## FeZr₂Si₃ (P6₃/mmc)
DFT (PBEsol) results
N(E) within ~0.4 eV of EF: 0.668 states/eV per atom

## ZrV₃S₈ (R3̄m), lattice fixed to that of Hf₃ZrS₈
mTASK results
N(E) within ~0.4 eV of EF: 0.559 states/eV per atom
spin polarization near the Fermi level: 90.96 %
largest single-site spin moment (m_max): 1.786 μB

## CaY2Au2AgIn3 (Amm2)
HSE06 hybrid DFT results
N(E) within ~0.4 eV of EF: 0.385 states/eV per atom

## GaZnCu₂Te₄ (Ama2)
r2SCAN+SOC results
N(E) within ~0.4 eV of EF: 0.319 states/eV per atom

## Al₃InAs₄ (Fmmm)
HSE06 hybrid DFT results
N(E) within ~0.4 eV of EF: 0.341 states/eV per atom

## PtSmGe (Cmcm)
HSE06 hybrid DFT results
N(E) within ~0.4 eV of EF: 0.673 states/eV per atom
largest single-site spin moment (m_max): 5.182 μB

## TaPd₃TeSe₇ (Pm), uniaxially strained by +1.2% along [001]
DFT-LDA results
N(E) within ~0.4 eV of EF: 0.404 states/eV per atom

## anticotunnite magnesium germanide
DFT (PBEsol) results
N(E) within ~0.4 eV of EF: 0.219 states/eV per atom

## RhIrBaO₆ (P312)
DFT (PBEsol) results
N(E) within ~0.4 eV of EF: 0.639 states/eV per atom

## NiCoRu₂Sr₄Si₄ (Fmm2)
optPBE-vdW results
N(E) within ~0.4 eV of EF: 0.583 states/eV per atom

## PdScLiGe (P4₂22)
r2SCAN meta-GGA results
N(E) within ~0.4 eV of EF: 0.456 states/eV per atom
total-energy difference E − E(ordered F4̄3m): 332.5 meV/atom

## Sc2IrNi2Pt (C2/c), +1.12% shear strain between [001] and [010]
vdW-DF-C09 results
N(E) within ~0.4 eV of EF: 0.866 states/eV per atom

## Al₁₀Ru₂NbTaTi₂ (I4/mmm)
HISS results
N(E) within ~0.4 eV of EF: 0.461 states/eV per atom

## AlFeV₇Ta₃ (P3m1)
SOGGA results
N(E) within ~0.4 eV of EF: 0.989 states/eV per atom

## Pt₆CoFe₅ (Immm)
GAM results
N(E) within ~0.4 eV of EF: 0.747 states/eV per atom
spin polarization near the Fermi level: -61.08 %
largest single-site spin moment (m_max): 3.208 μB

## TiHfAsSb (P3m1), ordered, space group P3m1, 38% unlike pairs
DFT (PBEsol) results
N(E) within ~0.4 eV of EF: 0.468 states/eV per atom
total-energy difference E − E(ordered P63mc): -117.5 meV/atom

## Sn2MnTe4 (C2/m), spins up-up-down
DFT (PBEsol) results
N(E) within ~0.4 eV of EF: 0.451 states/eV per atom
spin polarization near the Fermi level: 4.22 %
largest single-site spin moment (m_max): 3.536 μB
energy relative to the solution from a ferromagnetic initial guess: -12.62 meV per Mn atom

## VHf₂TiO₈ (C222), (100) biaxial strain, ε = +2%
OFR2 results
N(E) within ~0.4 eV of EF: 0.171 states/eV per atom
spin polarization near the Fermi level: 96.55 %
largest single-site spin moment (m_max): 0.948 μB

## Ir6Cu3AlIn2 (C2/m)
HSE06 hybrid DFT results
N(E) within ~0.4 eV of EF: 0.755 states/eV per atom

## Al₄Pd₂Mn (R3̄m), spin-unpolarized
DFT-LDA results
N(E) within ~0.4 eV of EF: 0.760 states/eV per atom

## Sc₃P₂Bi (P6₃/mmc), uniaxially strained by -1.5% along [0001]
r2SCAN meta-GGA results
remark: doubtful: the average over energy may be far from the value at the Fermi level itself, and can even change the other way
N(E) within ~0.4 eV of EF: 0.350 states/eV per atom

## PtZrGe (Pnma)
r2SCAN meta-GGA results
N(E) within ~0.4 eV of EF: 0.239 states/eV per atom
Voigt–Reuss–Hill shear modulus: 88.88 GPa
isotropic Young's modulus in the Voigt–Reuss–Hill (VRH) scheme: 229.3 GPa
Voigt-Reuss-Hill Poisson ratio ν_VRH: 0.290
aggregate compressional wave velocity VP: 5.091 km s⁻¹
transverse sound velocity vt of the polycrystalline aggregate: 2.768 km s⁻¹

## V₆Hf₂SiGe₃ (C2)
r2SCAN meta-GGA results
N(E) within ~0.4 eV of EF: 0.820 states/eV per atom

## Ir₂As₅O₁₂ (C2/m)
MS1 results
N(E) within ~0.4 eV of EF: 0.339 states/eV per atom
spin polarization near the Fermi level: -0.94 %
largest single-site spin moment (m_max): 0.344 μB